First-principles data

Tl2CdSiTe4 in I-42m, temperature: 300 by Boltzmann equation in r2SCAN => mean width of the phonons, as a share of their frequency, at 300 K by the Boltzmann equation in r2SCAN 14.40 %
brannerite-type zinc metavanadate, temperature: 300 by Boltzmann equation in r2SCAN => mean width of the phonons, as a share of their frequency, at 300 K by the Boltzmann equation in r2SCAN 8.96 %
Zn4B6O13 in I-43m, temperature: 300 by Boltzmann equation in r2SCAN => mean width of the phonons, as a share of their frequency, at 300 K by the Boltzmann equation in r2SCAN 0.85 %
ZnGe5As2 in P-4m2, temperature: 300 by Boltzmann equation in r2SCAN => mean width of the phonons, as a share of their frequency, at 300 K by the Boltzmann equation in r2SCAN 0.56 %, share of the lattice thermal conductivity that is tunnelling between modes at 300 K by the Boltzmann equation in r2SCAN 0.37 %